Calculated properties

Q: What does r2SCAN+rVV10 give for CaCuO2 in P4/mmm?
A: The cell volume per atom is 11.5 Å³ per atom.

Task: estimate the r2SCAN+U result for NaFe4VO8 in C2/m.
Answer: cell volume per atom 10.8 Å³ per atom

Q: What does DFT-PBE give for V₂BAs in R-3m, No. 166?
A: The cell volume per atom is 12.6 Å³ per atom.

Q: What does DFT-r2SCAN give for HfMnRh2 in Fm-3m?
A: The E_f is -0.83 eV per atom.

Task: estimate the DFT-r2SCAN result for CeYSc₂O₆ in Pmn2₁, No. 31 (remark: the magnetic order is undecided).
Answer: maximum on-site magnetic moment 0.91 μ_B, μ_0M 0.00 T and energetic preference for ferromagnetism over the lowest-lying alternative ordering 0.0 meV per magnetic atom

Q: What does constrained RPA (on r2SCAN's bands without spin) give for MgTiTeCl3 in P3m1 (bands: r2scan)?
A: The on-site Coulomb repulsion U in the frontier d bands from constrained RPA is 2.4 eV, the cRPA Hund's coupling J for the frontier d bands is 0.34 eV, the cRPA U/W ratio of the frontier d bands is 1.51 and the ratio of the intersite electron-transfer energy cost to the hopping-induced orbital broadening is 0.83.

Task: estimate the DFT-r2SCAN result for Sr2CaF6 in P-3m1.
Answer: cell volume per atom 15.2 Å³ per atom

Task: estimate the DFT-r2SCAN result for orthorhombic KMgCl₃.
Answer: mass density 2.34 g/cm^3, energy relative to competing phases 9 meV atom⁻¹ and cohesive energy per atom 3.50 eV per atom
Experiment gives it a density of 2.34 g/cm³ (orthorhombic perovskite, single crystal, direct density measurement).